First-principles data

At the DFT (PBEsol) level, MgPd5Al4 in P4/mmm shows a volume of 14.4 Å³/atom.

At the DFT-LDA level, ScPt5As in No. 123 shows a volume of 15.7 Å³/atom.

At the DFT (r2SCAN) level, MgGeTe2 in P4/mmm shows a volume of 26.4 Å³/atom.

According to DFT (PBEsol), MgInGaTe4 in No. 82 has a volume of 32.7 Å³/atom.